First-principles data

Within r2SCAN+U shifted to the HSE06 gap, Rb3NiPu2O9 (space group P-3m1) is found to have a RI at 589 nm (polarization ⊥ c) of 2.95 and a RI at 589 nm (along c) of 2.97.
La₄Se₅S (space group Immm, #71) was studied in r2SCAN+rVV10 shifted to the HSE06 gap, where its refractive index na at 589 nm equals 2.73, its refractive index n along [010] at λ = 589 nm equals 2.81 and its RI at 589 nm (along c) equals 2.73.
Within r2SCAN+rVV10 shifted to the HSE06 gap, InSiTe₃ (space group P-31m, #162) is found to have a RI at 589 nm (polarization ⊥ c) of 4.22 and a RI at 589 nm (along c) of 3.11.
BaCdPoO (space group P6₃mc, #186) was studied in r2SCAN+rVV10 shifted to the HSE06 gap, where its RI at 589 nm (polarization ⊥ c) equals 2.93 and its RI at 589 nm (along c) equals 2.54.
Within r2SCAN+rVV10 shifted to the HSE06 gap, C7H6BNO3 (space group P21/c) is found to have a refractive index at 589 nm in a direction 39° from the a axis of 1.63, a refractive index n along [010] at λ = 589 nm of 1.90 and a 589 nm refractive index for polarization 20° off the c-axis of 1.97.
C6H6N2O2S (space group P21/c) was studied in r2SCAN+rVV10 shifted to the HSE06 gap, where its refractive index n along [010] at λ = 589 nm equals 1.72, its index of refraction at 589 nm for light polarized perpendicular to the ab-plane equals 1.85 and its refractive index na at 589 nm equals 1.93.
Within r2SCAN+U+rVV10 shifted to the HSE06 gap, FeThCl₆ (space group C2/c, #15) is found to have an index of refraction at 589 nm almost perpendicular to the ab-plane of 1.82, a refractive index n along [010] at λ = 589 nm of 1.87 and a refractive index at 589 nm in a direction 8° from the a axis of 1.88.
Within r2SCAN+U+rVV10 shifted to the HSE06 gap, CsBiVI₆ (space group P312, #149) is found to have a RI at 589 nm (polarization ⊥ c) of 2.28 and a RI at 589 nm (along c) of 2.16.
HgIn4Br4 (space group C2/m) was studied in r2SCAN+rVV10 shifted to the HSE06 gap, where its refractive index n along [010] at λ = 589 nm equals 2.73, its refractive index at 589 nm in a direction 10° from the a axis equals 3.71 and its index of refraction at 589 nm almost perpendicular to the ab-plane equals 4.33.
Measurements on CuSO4 (chalcocyanite, Pnma) find a refractive index of 1.733 (at 589 nm). Measurements on CuSO4 (hydrocyanite) find a refractive index of 1.733 (at 589 nm). CuSO4 (space group P-42c) was studied in r2SCAN shifted to the HSE06 gap, where its RI at 589 nm (polarization ⊥ c) equals 1.96 and its RI at 589 nm (along c) equals 1.86.
Sr₂AcSbO₆ (space group P2₁/c, #14) was studied in r2SCAN shifted to the HSE06 gap, where its index of refraction at 589 nm almost perpendicular to the ab-plane equals 1.89, its refractive index n along [010] at λ = 589 nm equals 1.91 and its refractive index at 589 nm in a direction 6° from the a axis equals 1.91.
RbKAuSb (space group Ama2, #40) was studied in r2SCAN+rVV10 shifted to the HSE06 gap, where its refractive index na at 589 nm equals 3.69, its refractive index n along [010] at λ = 589 nm equals 3.93 and its RI at 589 nm (along c) equals 2.77.
C₃₂H₂₆N₂O₄ (space group P-1, #2) was studied in r2SCAN+rVV10 shifted to the HSE06 gap, where its refractive index at 589 nm in a direction 12° from the a axis equals 1.43, its refractive index n at 25° from [010] (λ = 589 nm) equals 2.20 and its 589 nm refractive index for polarization 4° off the c-axis equals 2.41.
CrTeBr (space group P3m1, #156) was studied in r2SCAN+rVV10 shifted to the HSE06 gap, where its RI at 589 nm (polarization ⊥ c) equals 3.48 and its RI at 589 nm (along c) equals 2.99.
Ba₂SiPo₂S₂ (space group P2₁/m, #11) was studied in r2SCAN shifted to the HSE06 gap with spin–orbit coupling, where its refractive index n along [010] at λ = 589 nm equals 2.77, its n(589 nm) nearly ⊥ bc equals 2.85 and its 589 nm refractive index for polarization 3° off the c-axis equals 3.50.
K2UCl4F2 (space group P-1) was studied in r2SCAN+U shifted to the HSE06 gap, where its refractive index at 589 nm in a direction 45° from the a axis equals 1.61, its 589 nm refractive index for polarization 41° off the c-axis equals 1.67 and its refractive index n at 52° from [010] (λ = 589 nm) equals 1.70.
Within r2SCAN+rVV10 shifted to the HSE06 gap, Al(HPO₄)(H₂PO₄)·4H₂O (space group P2₁, #4) is found to have a 589 nm refractive index for polarization 39° off the c-axis of 1.53, a refractive index n along [010] at λ = 589 nm of 1.54 and a refractive index at 589 nm in a direction 23° from the a axis of 1.56.
Within r2SCAN shifted to the HSE06 gap, Na₃Ga(HPO₄)(PO₄)(OH) (space group C2/m, #12) is found to have a refractive index n along [010] at λ = 589 nm of 1.55, a 589 nm refractive index for polarization 4° off the c-axis of 1.55 and a n(589 nm) nearly ⊥ bc of 1.57.
Within r2SCAN+rVV10 shifted to the HSE06 gap, LaTaS₄ (space group I4₁/amd, #141) is found to have a RI at 589 nm (polarization ⊥ c) of 2.56 and a RI at 589 nm (along c) of 2.79.
PrBi₂O₄Cl (space group P4/mmm, #123) was studied in r2SCAN shifted to the HSE06 gap, where its RI at 589 nm (polarization ⊥ c) equals 2.36 and its RI at 589 nm (along c) equals 2.25.
KBa₂V₂F₁₁ (space group C2/m, #12) was studied in r2SCAN+U shifted to the HSE06 gap, where its n(589 nm) for E ⊥ bc equals 1.47, its refractive index n along [010] at λ = 589 nm equals 1.49 and its RI at 589 nm (along c) equals 1.50.
Within r2SCAN+rVV10 shifted to the HSE06 gap, C₁₀H₉BrN₂O₃ (space group P-1, #2) is found to have a refractive index n at 17° from [010] (λ = 589 nm) of 1.57, a refractive index at 589 nm in a direction 26° from the a axis of 1.87 and a 589 nm refractive index for polarization 26° off the c-axis of 2.71.
Within r2SCAN shifted to the HSE06 gap, BaAgScSe₂S (space group Cmcm, #63) is found to have a refractive index na at 589 nm of 3.02, a refractive index n along [010] at λ = 589 nm of 2.79 and a RI at 589 nm (along c) of 2.89.
Within r2SCAN+rVV10 shifted to the HSE06 gap, CsTl₂AcBr₆ (space group R3, #146) is found to have a RI at 589 nm (polarization ⊥ c) of 1.91 and a RI at 589 nm (along c) of 1.89.